Task: estimate the DFT-r2SCAN result for orthorhombic HoAsS (No. 62) (at 300 K) (remark: metallic, and in good metals electrons carry most of the heat; the lattice part leaves out scattering by electrons, so may be too high).
Answer: lattice thermal conductivity within one 100 nm grain (a) 2.4 W/(m K), lattice thermal conductivity within one 100 nm grain (b) 8.9 W/(m K) and lattice thermal conductivity within one 100 nm grain (c) 8.0 W/(m K)